Calculated properties

Task: estimate the PBEsol result for the (110) surface of IrNiCu2 [P4mm] (3.7 Å film).
Answer: average DOS within approximately ±0.2 eV of the Fermi level 1.162 states/eV per atom, spin polarization around the Fermi energy -17.76 % and largest on-site spin moment 0.758 μB